First-principles data

r²SCAN predicts that the (001) intermetallic YNi₂In surface in Pmma, No. 51 (non-spin-polarized) has a work function of 4.00 eV. r²SCAN gives the (105) surface of bismuth indium telluride BiIn₂Te₃ in Immm, No. 71 a work function of 4.36 eV. r²SCAN gives the (332) surface of tantalum gallium silicide Ta₄GaSi in P4/mcc, No. 124 a work function of 4.35 eV. When TiSi2 (Fddd) is measured, the work function is 3.95 eV. r²SCAN gives the (22-43) C40 TiSi₂ surface a work function of 4.15 eV. r²SCAN predicts that the (0001) surface of indium tantalum sulfide InTaS₂ in P-6m2, No. 187 has a work function of 3.64 eV. r²SCAN gives the (001) surface of CuAu in Imma a work function of 4.90 eV. r²SCAN gives the (101) intermetallic Zr₇Pt₁₀ surface in Cmce, No. 64 a work function of 4.16 eV. r²SCAN gives the (201) intermetallic LaPd₂Ga surface in Pnma, No. 62 a work function of 3.55 eV. r²SCAN gives the (02-21) surface of Mo7Cr in R-3m a work function of 3.91 eV. r2SCAN+rVV10 gives the (112) intermetallic ScAg₂ surface in I4/mmm, No. 139 a work function of 3.32 eV. r2SCAN+rVV10 gives the (102) surface of InSnBi in Pnma a work function of 4.06 eV. r²SCAN gives the (112) intermetallic Fe₄Co₅ surface in I4/mmm, No. 139 a work function of 4.55 eV. r²SCAN predicts that the (100) surface of lanthanum gold nitride La₃AuN in Pnma, No. 62 has a work function of 2.41 eV. r2SCAN+rVV10 gives the (110) surface of titanium germanide TiGe in Pnma, No. 62 a work function of 4.10 eV. r²SCAN gives the (11-20) surface of Lu2Rh9B6 in P6/mmm a work function of 4.02 eV. r²SCAN gives the (001) surface of zirconium gallium germanide ZrGaGe in I4₁/amd, No. 141 a work function of 4.02 eV. r²SCAN gives the (30-32) surface of ScRuSn in P-62m a work function of 4.11 eV. r2SCAN+rVV10 gives the (10-13) ordered ThMg₁.₅Cd₀.₅ surface in P6₃/mmc, No. 194 a work function of 3.57 eV. r2SCAN+rVV10 predicts that the (0001) PrSiI surface in P-3m1, No. 164 has a work function of 4.45 eV. r²SCAN gives the (010) Cu₂SnSe₂S surface in Cmc2₁, No. 36 a work function of 5.11 eV. r²SCAN gives the (331) L21 Cu₂ZrAl surface a work function of 3.93 eV. r²SCAN predicts that the (11-24) surface of B82-Zr2Al in P63/mmc has a work function of 3.74 eV. r2SCAN+rVV10 gives the (310) intermetallic LaNi₂In₂ surface in C2/m, No. 12 (non-spin-polarized) a work function of 3.88 eV. r²SCAN predicts that the (11-20) intermetallic Hf₂ZnAl₃ surface in R-3m, No. 166 has a work function of 4.29 eV.